DFT (PBEsol) predicts that neutral Va_Au in Ga₆Au₃Sr₂ (P31m) (33-atom cell, from the pure elements) has an energy of formation of 1.39 eV.